1. Ta2Te2O9 [Pbcn]: DFT (r2SCAN) density ρ 7.27 g/cm3, energy above the convex hull of competing phases 51 meV/atom, cohesive energy (E_coh) 5.66 eV/atom
2. Ni3CuN [Pm-3m]: DFT (r2SCAN) density ρ 8.31 g/cm3, energy above the convex hull of competing phases -13 meV/atom, cohesive energy (E_coh) 4.53 eV/atom, total density of states (TDOS) at E_F 0.64 per eV per atom
3. BiNb2SbO8 [P21]: DFT (r2SCAN) density ρ 6.46 g/cm3, energy above the convex hull of competing phases -5 meV/atom, cohesive energy (E_coh) 5.68 eV/atom
4. Mo5WMg2S8 [P1]: r2SCAN+rVV10 density ρ 5.74 g/cm3, energy above the convex hull of competing phases 33 meV/atom, cohesive energy (E_coh) 5.12 eV/atom